DFT results

Calculations on a randomly mixed alloy of AlxGa1−xN (x = 0.75) in No. 186 with r2SCAN yield a cell volume per atom of 10.7 Å³ per atom.

With r2SCAN, we obtain for hexagonal YAl3C3 in No. 194 a ΔE_hull of 0.0 meV atom⁻¹, an E_coh of 5.82 eV/atom and a ρ of 3.91 g/cm3.

Calculations on Zn on S's site in 6H-ZnS in P63mc (site 2b at 1/3 2/3 0.96) with r2SCAN with HSE06 band edges (remark: further charges may be stable) yield a PL band width W(300 K) for hole capture by the +1 state of 0.42 eV.

With HSE06, we obtain for the rhombohedral Ba4RhO6(10-11) surface in No. 167 (outermost layer O, subsurface 2 Ba, from the bulk band edges) a valence band maximum below the vacuum level of 3.01 eV.

With r2SCAN, we obtain for the (10-1) surface of Sr2HoRuO6 in P21/c (ending in O over O and O, from the bulk band edges) (remark: 4f levels left out) an electron affinity of 4.31 eV.

Calculations on the (01-12) surface of BaMn(CO3)2 in R-3 (ending in O over C, O, O and BaMn, from the bulk band edges) with HSE06 yield an electron affinity of 1.90 eV.

With HSE06, we obtain for Sr vacancy in SrAu2S2 in I41/amd (remark: further charges may be stable) a (0/-) thermodynamic transition level above the valence band edge of 0.05 eV, a (0/-) thermodynamic transition level below the conduction band edge of 2.37 eV, a (-/2-) thermodynamic transition level above the valence band edge of 0.21 eV and a (-/2-) thermodynamic transition level below the conduction band edge of 2.22 eV.

With r2SCAN, we obtain for the CsCl-type ZrZn(100) surface (outermost layer Zr, subsurface Zn and, on the other side, outermost layer Zn, subsurface Zr) a surface energy averaged over both terminations of 2.04 J m-2 and a half the trace of the mean surface stress tensor (tensile positive) of 2.8 N/m.

Calculations on an iron-for-gallium substitution in orthorhombic Sr2GaAlSe5 in No. 36 (at the chemical potential limit most favorable to the defect) with r2SCAN+rVV10 with HSE06 band edges yield a ΔEf(q = +2) with the Fermi energy at the VBM of 0.83 eV, a ΔEf(q = +1) with the Fermi energy at the VBM of 0.39 eV, a ΔEf(q = 0) with the Fermi energy at the VBM of 0.36 eV, a ΔEf(q = -1) with the Fermi energy at the VBM of 1.80 eV and a ΔEf(q = -2) with the Fermi energy at the VBM of 4.48 eV.

Calculations on the tetragonal Cs3CoCl5(110) surface in No. 140 (outermost layer Cs2Cl2, subsurface Cs, from the bulk band edges) with r2SCAN+U+rVV10 yield an electron affinity of 2.71 eV.

Calculations on the tetragonal CdSiAs2(112) surface in No. 115 (outermost layer As, subsurface CdSi) with r2SCAN yield a shift of the outer As atoms toward the vacuum, relative to the slab midplane of 0.30 angstrom.

With r2SCAN, we obtain for the cubic GaMo4Se8(100) surface in No. 216 (outermost layer 4 Se, subsurface 2 Mo) a shift of the outer Se atoms toward the vacuum, relative to the slab midplane of 0.02 angstrom.

With HSE06, we obtain for the (010) surface of Ba2Bi2O2S3 in C2/m (ending in Ba2Bi2O2S3 over Ba2Bi2O2S3, from the bulk band edges) an electron affinity of 2.37 eV.

With r2SCAN+rVV10 with HSE06 band edges, we obtain for a thulium-for-molybdenum substitution in trigonal MoSeS in No. 164 (remark: further charges may be stable) a zero-phonon line for electron capture in charge state 0 of 1.02 eV, a dFC (electron capture, initial charge state 0) of 0.06 eV, an emission peak energy for radiative electron capture in charge state 0 of 0.96 eV and a 300 K emission peak width (FWHM) for capture of a CBM electron by the 0 charge state of 0.13 eV.

Calculations on the silicon-magnesium pair (Si_Al–Mg_Al) in sapphire (Al2O3) with HSE06 (remark: some electrons of Mg_Al–Si_Al(-4) may be the host's own; some electrons of Si_Al(-3) may be the host's own) yield an E_bind for Mg_Al[-] + Si_Al[3-] ⇌ (Mg_Al-Si_Al)[4-] (energy cost of separating the pair) of -0.60 eV.

With r2SCAN, we obtain for the tetragonal Y2FeAl4Ge2(001) surface in No. 139 (outermost layer Y, subsurface Ge) a work function Φ of 3.05 eV.